First-principles data

Crystal & Symmetry & System & Theory & Result \\
\hline
Sn$_2$Si$_3$ & Cm & -1% biaxial strain in the (001) plane & DFT (r2SCAN) & distance from silicon to the furthest atom in its first coordination sphere 2.619 Å; strain perpendicular to the (001) plane 0.646 % \\
CoRu$_3$Si$_4$ & Pm & at 2 GPa & DFT (PBE) & distance from silicon to the furthest atom in its first coordination sphere 2.945 Å; dilatation ΔV/V -0.939 % \\
Si$_2$N$_2$O & Cmc2$_1$ & +1.2% uniaxial strain along [100] & DFT (LDA) & distance from silicon to the furthest atom in its first coordination sphere 1.728 Å; mean transverse strain ε$_{trans}$ -0.272 % \\
GeSi$_5$N$_8$ & Pm & -4.5% biaxial strain in the (001) plane & DFT (PBE) & distance from silicon to the furthest atom in its first coordination sphere 1.759 Å; strain perpendicular to the (001) plane 3.186 % \\
Pd$_2$GeSi & Pmc2$_1$ & +3% biaxial strain in the (001) plane & DFT (PBEsol) & distance from silicon to the furthest atom in its first coordination sphere 2.879 Å; strain perpendicular to the (001) plane -2.538 % \\
ZrGeSi2O8 & P2/m & +1% biaxial strain in the (100) plane & DFT (PBE) & distance from silicon to the furthest atom in its first coordination sphere 1.869 Å; strain perpendicular to the (100) plane -1.019 % \\
CoNi$_7$Ge$_4$Si$_4$ & Pm & +2% biaxial strain in the (010) plane & DFT (r2SCAN) & distance from silicon to the furthest atom in its first coordination sphere 2.716 Å; strain perpendicular to the (010) plane -3.238 % \\
CoNi$_3$Si$_8$ & Pmmm & - & DFT (PBE) & distance from silicon to the furthest atom in its first coordination sphere 2.362 Å \\
GeSi$_2$N$_4$ & P2$_1$/m & -2% biaxial strain in the (001) plane & DFT (PBEsol) & distance from silicon to the furthest atom in its first coordination sphere 1.739 Å; strain perpendicular to the (001) plane 1.551 % \\
MgSiO$_3$ & Cm & at 2.5 GPa & DFT (r2SCAN) & distance from silicon to the furthest atom in its first coordination sphere 1.841 Å; dilatation ΔV/V -5.114 % \\
SiGe$_9$ & Imm2 & - & DFT (PBEsol) & distance from silicon to the furthest atom in its first coordination sphere 2.424 Å \\
TiNbSi$_4$ & F222 & -3.6% biaxial strain in the (010) plane & DFT (PBE) & distance from silicon to the furthest atom in its first coordination sphere 3.226 Å; strain perpendicular to the (010) plane 1.210 % \\
Sr$_2$Hf$_2$SiCl$_5$ & Immm & +0.5% biaxial strain in the (010) plane & DFT (PBEsol) & distance from silicon to the furthest atom in its first coordination sphere 2.539 Å; strain perpendicular to the (010) plane -0.336 % \\
GeSi$_2$O$_6$ & C222 & +1% biaxial strain in the (010) plane & DFT (PBEsol) & distance from silicon to the furthest atom in its first coordination sphere 1.623 Å; strain perpendicular to the (010) plane -1.238 % \\
SnSiO$_4$ & Cmmm & -0.75% biaxial strain in the (001) plane & DFT (PBEsol) & distance from silicon to the furthest atom in its first coordination sphere 1.869 Å; strain perpendicular to the (001) plane 0.514 % \\
Co$_4$Ni$_4$Si$_3$Ge & Pm & -1% uniaxial strain along [010] & DFT (PBE) & distance from silicon to the furthest atom in its first coordination sphere 2.790 Å; mean transverse strain ε$_{trans}$ 0.387 % \\